Simulation summary

At the rev-vdW-DF2 level, MnBr2 in C2/m shows a lattice parameter a of 6.626 Å, a lattice parameter b of 3.822 Å, a length of lattice vector c of 6.209 Å, a crystal density of 4.536 g/cm3, a mean NN distance of 2.673 Å and a cell angle beta (conventional cell) of 90.22 °. As measured, MnBr2 (CdI2 type, P-3m1) has a density of 4.385 g/cm³ (298 K, pycnometry in toluene).
According to MACE-MPA-0 (machine-learned potential), MgCuO2 in Amm2 (remark: without LO-TO splitting) has a top zone-centre optical mode of 450 cm-1.